DFT results

formula & system & functional & remark & lg(k/s⁻¹), adsorbed state → TS, at 800 °C & lg(k/s⁻¹), adsorbed state → TS, at 1000 °C \\
\hline
clean Si(001)-(2×1) under +3.0% biaxial strain & reaction SiH4(g) → SiH3* + H* (dissociative adsorption) at the two atoms of one dimer (bare Si and bare Si), 2.51 nm² supercell & transition-state theory on HSE06-D3(BJ)//r2SCAN+rVV10 & r2SCAN+rVV10 missed its lab check on barriers & 11.2 & 11.3 \\